3-layer MoSe$_2$ with AbA BcB AbA stacking, sites lettered from the bottom, anions in capitals, in an applied vertical field D/ε0, positive upward, atoms held fixed / rev-vdW-DF2 (remark: not checked against measurements) / electronic polarizability per area α$_⊥$/ε_0 (from the slope of the potential step versus applied field): 17.06 Å
3-layer stack of BN in Ab Bc Ab stacking, sites lettered from the bottom, anions in capitals, in an applied vertical field D/ε0, positive upward, atoms held fixed / r2SCAN+rVV10 (remark: not checked against measurements) / electronic polarizability per area α$_⊥$/ε_0 (from the slope of the potential step versus applied field): 6.17 Å
1L-MoSe$_2$ on 1L-WSe$_2$ (R-type, AbA CaC), sites lettered from the bottom, anions in capitals, strained to a common lattice, in an applied vertical field D/ε0, positive upward, atoms held fixed / r2SCAN+rVV10 (remark: not checked against measurements) / electronic polarizability per area α$_⊥$/ε_0 (from the slope of the potential step versus applied field): 11.10 Å
α-In2Se3-type monolayer of In2S3 in its polar form, the polar form is taken with its fourfold metal below and sixfold above, in an applied vertical field D/ε0, positive upward, atoms held fixed / HSE06 on r2SCAN+rVV10 geometries (remark: not checked against measurements) / electronic polarizability per area α$_⊥$/ε_0 (from the slope of the potential step versus applied field): 7.62 Å
AbA CaC AbA polytype of 3-layer H-MoTe$_2$, sites lettered from the bottom, anions in capitals, in an applied vertical field D/ε0, positive upward, atoms held fixed / DFT-LDA (remark: not checked against measurements) / electronic polarizability per area α$_⊥$/ε_0 (from the slope of the potential step versus applied field): 18.98 Å
AbA BcB AbA BcB polytype of 4-layer WSe$_2$, sites lettered from the bottom, anions in capitals, in an applied vertical field D/ε0, positive upward, atoms held fixed / rev-vdW-DF2 (remark: not checked against measurements) / electronic polarizability per area α$_⊥$/ε_0 (from the slope of the potential step versus applied field): 22.69 Å
3-layer stack of InSe in AbbA BccB AbbA stacking, sites lettered from the bottom, anions in capitals, in an applied vertical field D/ε0, positive upward, atoms held fixed / r2SCAN+rVV10 (remark: not checked against measurements) / electronic polarizability per area α$_⊥$/ε_0 (from the slope of the potential step versus applied field): 21.62 Å
a 3-layer stack of WS2 in AbA CaC AbA stacking, sites lettered from the bottom, anions in capitals, in an applied vertical field D/ε0, positive upward, atoms held fixed / HSE06 on r2SCAN+rVV10 geometries (remark: not checked against measurements) / electronic polarizability per area α$_⊥$/ε_0 (from the slope of the potential step versus applied field): 15.12 Å
CuInP2S6-type monolayer of CuInP2S6 in its polar form, the polar form is taken with its dipole pointing up, in an applied vertical field D/ε0, positive upward, atoms held fixed / r2SCAN+rVV10 (remark: not checked against measurements) / electronic polarizability per area α$_⊥$/ε_0 (from the slope of the potential step versus applied field): 5.09 Å
a parallel bilayer of WS2 on MoS2 in AbA BcB stacking, sites lettered from the bottom, anions in capitals, strained to a common lattice, in an applied vertical field D/ε0, positive upward, atoms held fixed / r2SCAN+rVV10 (remark: not checked against measurements) / electronic polarizability per area α$_⊥$/ε_0 (from the slope of the potential step versus applied field): 10.20 Å
a parallel bilayer of WSi2N4 in AbBcBbA BcCaCcB stacking, sites lettered from the bottom, anions in capitals, in an applied vertical field D/ε0, positive upward, atoms held fixed / DFT-LDA (remark: not checked against measurements) / electronic polarizability per area α$_⊥$/ε_0 (from the slope of the potential step versus applied field): 15.45 Å
CuInP2S6-type monolayer of CuInP2Se6 in its polar form, the polar form is taken with its dipole pointing up, in an applied vertical field D/ε0, positive upward, atoms held fixed / HSE06 on r2SCAN+rVV10 geometries (remark: not checked against measurements) / electronic polarizability per area α$_⊥$/ε_0 (from the slope of the potential step versus applied field): 5.46 Å